Computed values

- AlGaTi2 [#65]: GGA-PBE lattice constant a 5.613 Å, lattice constant b 8.066 Å, lattice constant c 2.820 Å
- Bi2S3 [#166], isolated sheet, N = 3 layers: HSE06@PBE ionization energy 6.48 eV
- SnSi5(11-20) slab [#156], 7.9 Å thick hydrogen-passivated film: revPBE computed band gap 1.25 eV
- RuScP [#189], S_P (next to 6 Ru and 3 Sc), dopant: S, 16.7%: GGA-PBE density of states within about 0.4 eV of the Fermi level 0.450 states/eV per atom
- NiPd(11-20) slab [#187], film 4.1 angstroms in thickness: GGA-PBE surface energy 1.68 J/m²
- CaF2-type NiSi2(311) slab, film 8.1 angstroms in thickness: MACE-MPA-0 (machine-learned potential) surface energy 1.36 J/m²
- ZnN2H4Se [#4], Cu_Zn, 1 in every 4 substituted: PET-OMat-S (machine-learned potential) substitution energy 1.60 eV
- BiSb3Se3Te3 [#1], neutral Vac_Se (next to 2 Bi and 4 Sb), relative to the pure elements, supercell of 30 atoms: PBE+D3(BJ) formation energy 2.03 eV